Crystal	Case	Theory	Average bond length between Bi in the outermost atomic layer and its host neighbors [angstrom]	Average Bi–host bond length for Bi in the second atomic layer [angstrom]	Mean Bi–host bond length d_avg at a site in the third atomic layer [angstrom]	Mean Bi–host nearest-neighbor distance in the fourth atomic layer [angstrom]	Average bond length between a Bi atom in the sixth atomic layer and its host neighbors [angstrom]
clean InSb(110) surface	neutral Bi atom on Sb's site, in-plane supercell area 1.80 nm²	r²SCAN+rVV10	2.89	2.89	2.90	2.88	2.88